Calculated properties

1. SSe3Sn2, two-dimensional crystal: r²SCAN electron affinity 5.30 eV
2. TaTi2VSi4 (space group Pmm2), at 12 GPa: LAK calculated band gap 0.00 eV
3. Lu4O12Ti3 (space group R-3), at p = 8 GPa: MACE-MPA-0 (machine-learned potential) volume 10.7 Å³ per atom
4. BeN2Ti (space group P-6m2): PBE+D3(BJ) volume 11.0 Å³ per atom
5. GdIr4Sn12 (space group Im-3): PBE+U net moment 0.42 μB per atom
6. CuPt-ordered Ga2SbAs (space group R3m): PBEsol (remark: doubtful) density of states within about 0.2 eV of the Fermi level 0.027 states/eV per atom
7. AlB5As6 (space group P-6m2): HSEsol calculated band gap 0.00 eV
8. Al5As3P2 (space group R3m): GFN1-xTB (tight binding) volume 21.5 Å³ per atom
9. Co6LaNaO8 (space group Pm-3): r²SCAN net moment 0.00 μB per atom
10. Fe9PdPt2 (space group P4/mmm): PBE density of states within about 0.4 eV of the Fermi level 1.090 states/eV per atom, spin polarisation near the Fermi level -57.89 %, largest spin moment on one atom 2.714 μB
11. InSbSe2Te (space group R3m), on the lattice of BiSbSe2Te: LDA lowest optical phonon at the zone centre (negative if imaginary) 40.98 cm⁻¹
12. CoHf2Pt3Si4 (space group C222): PET-OMat-S (machine-learned potential) shear modulus (Hill average) 67.44 GPa, Young's modulus (Hill average) 180.2 GPa